[DFT (LDA)] La₂ScZn₃Ga₄ (C222), Sn_Zn (4-fold site), 1 in 9 (remark: doubtful: it includes the strain energy of another functional's geometry): substitution energy = -0.5 eV